Computed values

## CsAmTe4 in P4/nbm
r2SCAN+rVV10 results
Am 6d contribution to N(EF) in states per eV per Am atom: 0.16
Am 5f contribution to N(EF) in states per eV per Am atom: 1.71
Te 5s contribution to N(EF) in states per eV per Te atom: 0.004
Te 5p contribution to N(EF) in states per eV per Te atom: 0.24

## Ca2Ir12P7 in P-3
r2SCAN results
Ca 3d contribution to N(EF) in states per eV per Ca atom: 0.20
Ir 5d contribution to N(EF) in states per eV per Ir atom: 0.66
P 3p contribution to N(EF) in states per eV per P atom: 0.20

## SrPdGe in P2_13
r2SCAN results
Sr 4d contribution to N(EF) in states per eV per Sr atom: 0.18
Pd 4d contribution to N(EF) in states per eV per Pd atom: 0.10
Ge 4s contribution to N(EF) in states per eV per Ge atom: 0.014
Ge 4p contribution to N(EF) in states per eV per Ge atom: 0.29

## Ni5Si3 in I4cm
r2SCAN results
Ni 3d contribution to N(EF) in states per eV per Ni atom: 0.27
Si 3p contribution to N(EF) in states per eV per Si atom: 0.19

## Co5Ni in Amm2
r2SCAN results
Co 3d contribution to N(EF) in states per eV per Co atom: 0.70
Ni 3d contribution to N(EF) in states per eV per Ni atom: 0.56

## Hf4Ir3Zn in I4/mmm
r2SCAN results
Hf 5d contribution to N(EF) in states per eV per Hf atom: 0.44
Ir 5d contribution to N(EF) in states per eV per Ir atom: 0.32
Zn 3d contribution to N(EF) in states per eV per Zn atom: 0.003

## Lu3Pd2Ga9 in Immm
r2SCAN results
Lu 5d contribution to N(EF) in states per eV per Lu atom: 0.28
Lu 4f contribution to N(EF) in states per eV per Lu atom: 0.001
Pd 4d contribution to N(EF) in states per eV per Pd atom: 0.12
Ga 4s contribution to N(EF) in states per eV per Ga atom: 0.031
Ga 4p contribution to N(EF) in states per eV per Ga atom: 0.089

## LaNb2Ga4 in I4/mmm
r2SCAN results
La 5d contribution to N(EF) in states per eV per La atom: 0.54
La 4f contribution to N(EF) in states per eV per La atom: 0.068
Nb 4d contribution to N(EF) in states per eV per Nb atom: 1.25
Ga 4s contribution to N(EF) in states per eV per Ga atom: 0.020
Ga 4p contribution to N(EF) in states per eV per Ga atom: 0.18